Simulation summary

| Formula | Symmetry | Case | Theory | E$_{vac}$ − E$_{VBM}$ [eV] |
|---|---|---|---|---|
| InAlS$_3$ | #36 | two-dimensional structure, 2 layers | HISS | 8.00 |